First-principles data

* bare ruthenium(0001), AlCl3 adsorbed on a full inhibitor layer of butanethiol (bound by BuSH → C4H9S* + ½ H2; 5.7 per nm²), at a gas pressure of 10 Pa, in a 1.57 nm² simulation cell: transition-state theory on rev-vdW-DF2//r2SCAN+rVV10 (remark: not checked against measurements; with estimated vibrations) log10 of the fractional coverage of physisorbed or chemisorbed intact molecules in equilibrium with the gas at 250 °C, not counting reactions -9.6
* a-SiO2 slab with 4.1 surface OH per nm², Mo(CO)6 adsorbed on a full inhibitor layer of methanesulfonic acid (bound by MeSO3H + OH* → CH3SO3* + H2O; 3.4 per nm²), at a gas pressure of 10 Pa, in a 1.45 nm² simulation cell: transition-state theory on rev-vdW-DF2//r2SCAN+rVV10 (remark: not checked against measurements; one patch of a glass that a learned potential made; the slab has a lower form; with estimated vibrations) log10 of the fractional coverage of physisorbed or chemisorbed intact molecules in equilibrium with the gas at 250 °C, not counting reactions -8.7
* bare copper(111), MoCl5 adsorbed on a full inhibitor layer of butanethiol (bound by BuSH → C4H9S* + ½ H2; 6.1 per nm²), at a gas pressure of 10 Pa, in a 1.48 nm² simulation cell: transition-state theory on optB88-vdW//r2SCAN+rVV10 (remark: not checked against measurements; the adsorbed precursor is ionized, so this holds only at about one per cell; with estimated vibrations) log10 of the fractional coverage of physisorbed or chemisorbed intact molecules in equilibrium with the gas at 400 °C, not counting reactions -4.4
* clean TiN(100), MoCl5 adsorbed on a full inhibitor layer of 1,3-dimethylimidazol-2-ylidene (bound by IMe → C5H7N2* + ½ H2; 3.4 per nm²), at a gas pressure of 10 Pa, in a 1.78 nm² simulation cell: transition-state theory on r2SCAN+rVV10 (remark: not checked against measurements; with estimated vibrations) log10 of the fractional coverage of physisorbed or chemisorbed intact molecules in equilibrium with the gas at 400 °C, not counting reactions 0.0
* AlN(0001) with 75% of the surface Al atoms bearing NH2 and 25% bearing NH3, acetylacetone (enol) adsorbed, at a gas pressure of 10 Pa, in a 1.00 nm² simulation cell: transition-state theory on ωB97M-V//r2SCAN+rVV10 (remark: not checked against measurements; the polar slab has an unscreened field) log10 of the fractional coverage of physisorbed or chemisorbed intact molecules in equilibrium with the gas at 250 °C, not counting reactions -6.9
* a-Ta2O5 slab with 4.7 surface OH per nm², H2 adsorbed on a full inhibitor layer of aniline (bound by aniline + OH* → C6H6N* + H2O; 3.9 per nm²), at a gas pressure of 10 Pa, in a 1.27 nm² simulation cell: transition-state theory on rev-vdW-DF2//r2SCAN+rVV10 (remark: r2SCAN+rVV10 missed its lab check on layers' densities and losses; one patch of a glass that a learned potential made; the slab has a lower form) log10 of the fractional coverage of physisorbed or chemisorbed intact molecules in equilibrium with the gas at 250 °C, not counting reactions -9.3
* disordered RuO2 on Ru(0001) with an OH density of 3.8 nm⁻² (ruthenium native-oxide model), HfCl4 adsorbed on a full inhibitor layer of (dimethylamino)trimethylsilane (bound by SiMe3(NMe2) + H* → SiC3H9* + C2H7N; 2.5 per nm²), at a gas pressure of 10 Pa, in a 1.57 nm² simulation cell: transition-state theory on optB88-vdW//r2SCAN+rVV10 (remark: not checked against measurements; its electronic state is in doubt; one patch of a glass that a learned potential made; with estimated vibrations) log10 of the fractional coverage of physisorbed or chemisorbed intact molecules in equilibrium with the gas at 250 °C, not counting reactions -8.3
* native oxide of Co metal (wurtzite CoO(0001) model, 5.7 bridging OH groups per nm²), bis(ethylcyclopentadienyl)ruthenium adsorbed on a full inhibitor layer of acetic acid (bound by AcOH + OH* → C2H3O2* + H2O; 5.7 per nm²), at a gas pressure of 10 Pa, in a 1.40 nm² simulation cell: transition-state theory on optB88-vdW//r2SCAN+rVV10 (remark: not checked against measurements; this method nearly closes the oxide's gap; with estimated vibrations) log10 of the fractional coverage of physisorbed or chemisorbed intact molecules in equilibrium with the gas at 250 °C, not counting reactions -7.2
* bare W(110), bis(tert-butylimido)bis(dimethylamido)molybdenum adsorbed, 1.48 nm² cell, gas at 10 Pa: transition-state theory on r2SCAN+rVV10 log10 of the fractional coverage of physisorbed or chemisorbed intact molecules in equilibrium with the gas at 250 °C, not counting reactions 0.0
* a-Al2O3 slab with 7.2 surface OH per nm², bis(tert-butylimido)bis(dimethylamido)molybdenum adsorbed on a full inhibitor layer of (dimethylamino)trimethylsilane (bound by SiMe3(NMe2) + H* → SiC3H9* + C2H7N; 2.7 per nm²), less one molecule per cell,, at a gas pressure of 10 Pa, in a 1.11 nm² simulation cell: transition-state theory on ωB97M-V//r2SCAN+rVV10 (remark: not checked against measurements; crowded by its periodic images; one patch of a glass that a learned potential made; the slab has a lower form; with estimated vibrations) log10 of the fractional coverage of physisorbed or chemisorbed intact molecules in equilibrium with the gas at 250 °C, not counting reactions -4.5
* H/Si0.5Ge0.5(100)-(2×1) (two H per dimer, one on each atom), PCl3 adsorbed, at a gas pressure of 10 Pa, in a 1.22 nm² simulation cell: transition-state theory on optB88-vdW//r2SCAN+rVV10 (remark: not checked against measurements; one random arrangement of the alloy) log10 of the fractional coverage of physisorbed or chemisorbed intact molecules in equilibrium with the gas at 250 °C, not counting reactions -8.4
* amorphous TiO2 with 4.1 OH per nm², HfCl4 adsorbed on a full inhibitor layer of acetylacetone (enol) (bound by Hacac + OH* → C5H7O2* + H2O; 2.0 per nm²), less one molecule per cell,, 1.46 nm² cell, gas at 10 Pa: transition-state theory on r2SCAN+rVV10 (remark: not checked against measurements; a better pose may have been missed; one patch of a glass that a learned potential made; with estimated vibrations) log10 of the fractional coverage of physisorbed or chemisorbed intact molecules in equilibrium with the gas at 250 °C, not counting reactions 0.0
* amorphous Si3N4 with 4.3×10¹⁴ cm⁻² NH2 and 4.3×10¹⁴ cm⁻² NH, (tert-butyl)phosphine adsorbed, at a gas pressure of 10 Pa, in a 1.16 nm² simulation cell: transition-state theory on r2SCAN+rVV10 (remark: not checked against measurements; one patch of a glass that a learned potential made; the slab has a lower form) log10 of the fractional coverage of physisorbed or chemisorbed intact molecules in equilibrium with the gas at 250 °C, not counting reactions -7.8
* bare molybdenum(110), MoO2Cl2 adsorbed on a full inhibitor layer of trimethylamine (bound by NMe3 → C3H8N* + ½ H2; 3.3 per nm²), at a gas pressure of 10 Pa, in a 1.54 nm² simulation cell: transition-state theory on optB88-vdW//r2SCAN+rVV10 (remark: not checked against measurements; with estimated vibrations) log10 of the fractional coverage of physisorbed or chemisorbed intact molecules in equilibrium with the gas at 400 °C, not counting reactions 0.0
* a-HfO2 slab with 6.7 surface OH per nm², HfCl4 adsorbed on a full inhibitor layer of benzenethiol (bound by PhSH + OH* → C6H5S* + H2O; 4.2 per nm²), at a gas pressure of 10 Pa, in a 1.19 nm² simulation cell: transition-state theory on optB88-vdW//r2SCAN+rVV10 (remark: not checked against measurements; one patch of a glass that a learned potential made; with estimated vibrations) log10 of the fractional coverage of physisorbed or chemisorbed intact molecules in equilibrium with the gas at 250 °C, not counting reactions -9.6
* hydroxylated m-ZrO2(-111) with 4.5 bridging OH/nm², tetrakis(dimethylamido)hafnium adsorbed on a full inhibitor layer of aniline (bound by aniline + OH* → C6H6N* + H2O; 2.3 per nm²), at a gas pressure of 10 Pa, in a 1.33 nm² simulation cell: transition-state theory on HSE06-D3(BJ)//r2SCAN+rVV10 (remark: not checked against measurements; it binds more strongly between the inhibitors; rates may be too high at low temperature; with estimated vibrations) log10 of the fractional coverage of physisorbed or chemisorbed intact molecules in equilibrium with the gas at 250 °C, not counting reactions -5.2
* clean (001) surface of C54-TiSi2, Hf(NO3)4 adsorbed, at a gas pressure of 10 Pa, in a 1.57 nm² simulation cell: transition-state theory on optB88-vdW//r2SCAN+rVV10 (remark: not checked against measurements; a lower, reacted state exists; a structure isn't fully relaxed; includes a rearrangement of the surface; its electronic state is in doubt; the slab has a lower form) log10 of the fractional coverage of physisorbed or chemisorbed intact molecules in equilibrium with the gas at 250 °C, not counting reactions 0.0
* bare cobalt(0001), bis(ethylcyclopentadienyl)ruthenium adsorbed on a full inhibitor layer of (dimethylamino)trimethylsilane (bound by SiMe3(NMe2) → SiC5H14N* + ½ H2; 2.0 per nm²), less one molecule per cell,, at a gas pressure of 10 Pa, in a 1.47 nm² simulation cell: transition-state theory on r2SCAN+rVV10 (remark: not checked against measurements; with estimated vibrations) log10 of the fractional coverage of physisorbed or chemisorbed intact molecules in equilibrium with the gas at 250 °C, not counting reactions -2.8